Simulation summary

According to r2SCAN ΔSCF on r2SCAN+rVV10 geometries, an N atom (in Cl3H3MoN2; bonded to H, N and Mo) of the adsorbed product of the step O-MoCl4* + N2H4 → O-MoCl3(NHNH2)* + HCl (earlier: MoCl5 binds at O-H and loses Cl as HCl) on α-cristobalite SiO2(101) with 4.9 single silanols per nm² (coverage 0.61 per nm²) (remark: not checked against measurements; the product may have lower forms) has a core-level N 1s binding-energy shift (relative to N bonded to 2 H and N in gaseous N2H4) of -0.13 eV, an initial-state part of the N 1s shift (relative to N bonded to 2 H and N in gaseous N2H4) of 2.63 eV and a final-state (screening) part of the N 1s shift (relative to N bonded to 2 H and N in gaseous N2H4) of -2.76 eV.
At the r2SCAN ΔSCF level, Pb on Si's site in beta-Si3N4 in P63/m (charge -2, atom: N with 2 Si at 1.62 Å, 1.8 Å from the defect) (remark: such values missed their lab check) shows a core-level N 1s binding-energy shift (relative to the same site in the perfect crystal) of -3.55 eV, a core-level N 1s binding-energy shift (relative to the mean over N's sites in the perfect crystal) of -3.85 eV, an initial-state part of the N 1s shift (relative to the same site in the perfect crystal) of -3.39 eV and a final-state (screening) part of the N 1s shift (relative to the same site in the perfect crystal) of -0.16 eV.